Simulation summary

crystal	space group	case	theory	density of states within about 0.2 eV of the Fermi level [states/eV per atom]	spin polarisation near the Fermi level [%]	largest spin moment on one atom [μB]
Sr2RuNbO6	C2/m	+2% uniaxial strain along [010], other dimensions held	DFT-PBE	0.318	-83.89	0.800